Crystal, Space group, Case, Functional, Remark, Result
gas-phase dissociative ionization e⁻ + Hf(MeCp)(NMe2)2 → Hf(NMe2)2⁺ + MeCp + 2 e⁻, -, -, PBE0-D3(BJ)//ωB97X-D3(BJ), not checked against measurements, thermodynamic threshold (T = 0 K) 9.79 eV
RuAl, Pm-3m, "cleavage on the (310) plane, cut between atomic planes 0.94 Å apart, with Ru and Al outermost on both sides", r2SCAN, r2SCAN probably overstates the clean faces' magnetism, "decohesion energy without relaxation at a separation of 1.4 Å beyond the equilibrium interplanar spacing 3.953 J m-2; decohesion energy without relaxation at a separation of 1.9 Å beyond the equilibrium interplanar spacing 4.819 J m-2; decohesion energy without relaxation at a separation of 2.6 Å beyond the equilibrium interplanar spacing 5.457 J m-2; decohesion energy without relaxation at a separation of 3.6 Å beyond the equilibrium interplanar spacing 5.775 J m-2; ideal work of separation (rigid, fully separated) 5.879 J m-2"
C₃H₃O₄⁻ anion in water, -, "singlet, closed by a hydrogen bond from an acidic OH to another of its oxygens, protonated at carboxyl O; ligand, in any protonation state: malonate", B3LYP-D4/C-PCM with 12 explicit outer waters, a structure keeps a stray imaginary mode, average number of solute–outer water hydrogen bonds with the solute as donor 0.0; avg. no. of H-bonds accepted from outer H₂O 6.3
the aqueous cleavage of the Si-N bond of SiF3-N(SiH3)2 (a cluster model of silicon nitride) by HF2⁻, -, "3 further explicit waters, etchant at 1 mol/L, associative path", ωB97M-V/SMD//B3LYP-D4, this method missed its lab check; the change with temperature is unreliable; ωB97M-V's Si-N barriers are far below those from measured etch rates, "ΔG‡(80 °C, largest rise from reactants or any earlier minimum) 35.0 kJ mol⁻¹; log10 of the Eyring rate constant per bond (s⁻¹) at 80 °C and 1 M etchant 7.7"
polar orthorhombic (Pca21) HfO2 with Y on 3.12% of the cation sites and Ta on 3.12% of the cation sites, -, "stress-free, one quasi-random Hf30YTaO64 cell, single domain, axis 1 the long one and 3 along the polarization as counted from fluorite", r2SCAN, not checked against measurements, elastic constant C11 376 GPa; elastic constant C22 412 GPa; elastic constant C33 403 GPa; elastic constant C23 132 GPa; elastic constant C13 108 GPa; elastic constant C12 144 GPa
amorphous In-Zn-O with In:Zn = 5:1, -, "O atom (bonded to 4 In; to 3 In without the defect; 2.56 Å from the defect) at an O vacancy holding two H (charge 0; as two H on metals; the missing O was bonded to 3 In; nearest metals In at 2.0 Å, In at 2.1 Å, In at 2.3 Å, In at 2.8 Å and In at 3.3 Å)", LAK on r2SCAN geometries, such values missed their lab check; a learned potential made the glass, ¹⁷O quadrupolar coupling constant C_Q 2.60 MHz
AlHBr₂_ad → AlHBr_ad + Br_ad on Al-terminated γ-TiAl (110), -, -, optB88-vdW//rev-vdW-DF2, the same calculation in rev-vdW-DF2 missed its lab check, activation energy (E_a) relative to the adsorbed reactant state 0.32 eV; TS energy vs. gas-phase reactant -1.76 eV
gas-phase EI fragmentation pathway AuCl(N₂) + e⁻ → Au(N₂) + Cl⁺ + 2e⁻, -, -, PBE0-D3(BJ)//ωB97X-D3(BJ), "not checked against measurements; a ligand is only loosely held, with no true bond", thermodynamic threshold (T = 0 K) 17.14 eV